[BEEF-vdW] AcMg2PdSi [No. 139], compare: elements: BEEF-vdW formation energy = -0.543 eV per atom, standard deviation σ_BEEF of the formation energy E_f = 0.061 eV per atom
[BEEF-vdW] Ni3Ga3Ge4 [No. 229], compare: mixture: BEEF-vdW formation energy = -0.155 eV per atom, standard deviation σ_BEEF of the formation energy E_f = 0.117 eV per atom, spread in the energy relative to the mixture of competing phases = 58 meV atom⁻¹, fraction of the ensemble in which it is lower in energy than the mixture of competing phases = 8 %
[BEEF-vdW] CmNiSi3 [No. 107], compare: structure: BEEF-vdW formation energy = -0.543 eV per atom, standard deviation σ_BEEF of the formation energy E_f = 0.185 eV per atom, ensemble standard deviation of the energy relative to the lower-energy structure reported in its trial = 43 meV atom⁻¹, fraction of the ensemble placing it below the lower-energy structure in its trial report = 34 %
[BEEF-vdW] BaBe2Se3 [No. 63], compare: mixture: BEEF-vdW formation energy = -1.193 eV per atom, standard deviation σ_BEEF of the formation energy E_f = 0.135 eV per atom, spread in the energy relative to the mixture of competing phases = 34 meV atom⁻¹, fraction of the ensemble in which it is lower in energy than the mixture of competing phases = 11 %
[BEEF-vdW] half-Heusler ZrNiSi, compare: structure: BEEF-vdW formation energy = -0.770 eV per atom, standard deviation σ_BEEF of the formation energy E_f = 0.076 eV per atom, ensemble standard deviation of the energy relative to the lower-energy structure reported in its trial = 108 meV atom⁻¹, fraction of the ensemble placing it below the lower-energy structure in its trial report = 11 %
[BEEF-vdW] YScAu2 [Fm-3m], compare: mixture: BEEF-vdW formation energy = -0.779 eV per atom, standard deviation σ_BEEF of the formation energy E_f = 0.157 eV per atom, spread in the energy relative to the mixture of competing phases = 17 meV atom⁻¹, fraction of the ensemble in which it is lower in energy than the mixture of competing phases = 7 %
[BEEF-vdW] W12ZnC11 [No. 187], compare: mixture: BEEF-vdW formation energy = -0.083 eV per atom, standard deviation σ_BEEF of the formation energy E_f = 0.145 eV per atom, spread in the energy relative to the mixture of competing phases = 4 meV atom⁻¹, fraction of the ensemble in which it is lower in energy than the mixture of competing phases = 0.0 %
[BEEF-vdW] BaBeSi [No. 194], compare: mixture: BEEF-vdW formation energy = -0.162 eV per atom, standard deviation σ_BEEF of the formation energy E_f = 0.127 eV per atom, spread in the energy relative to the mixture of competing phases = 82 meV atom⁻¹, fraction of the ensemble in which it is lower in energy than the mixture of competing phases = 5 %
[BEEF-vdW] CsLa2H2S2 [No. 166], compare: mixture: BEEF-vdW formation energy = -1.350 eV per atom, standard deviation σ_BEEF of the formation energy E_f = 0.135 eV per atom, spread in the energy relative to the mixture of competing phases = 32 meV atom⁻¹, fraction of the ensemble in which it is lower in energy than the mixture of competing phases = 6 %
[BEEF-vdW] Tc2Al2GeSi [No. 7], compare: mixture: BEEF-vdW formation energy = -0.489 eV per atom, standard deviation σ_BEEF of the formation energy E_f = 0.109 eV per atom, spread in the energy relative to the mixture of competing phases = 15 meV atom⁻¹, fraction of the ensemble in which it is lower in energy than the mixture of competing phases = 4 %
[BEEF-vdW] Ca3AuN [No. 221], compare: mixture: BEEF-vdW formation energy = -0.785 eV per atom, standard deviation σ_BEEF of the formation energy E_f = 0.240 eV per atom, spread in the energy relative to the mixture of competing phases = 22 meV atom⁻¹, fraction of the ensemble in which it is lower in energy than the mixture of competing phases = 37 %
[BEEF-vdW] CrO3 [Ama2], compare: mixture: BEEF-vdW formation energy = -1.655 eV per atom, standard deviation σ_BEEF of the formation energy E_f = 0.204 eV per atom, spread in the energy relative to the mixture of competing phases = 135 meV atom⁻¹, fraction of the ensemble in which it is lower in energy than the mixture of competing phases = 96 % [experimental value: formation enthalpy = -590.4 kJ/mol]